HfPd2In (space group P4/mmm), under +1.6% of biaxial strain in the (001) plane (on the ordered crystal's own axes); LDA+SOC; average DOS within approximately ±0.4 eV of the Fermi level 0.550 states/eV per atom
iron germanide Fe$_{2}$Ge, thin (110)-oriented layer, ~11 Å thick; hybrid DFT (HSE06); WF 4.27 eV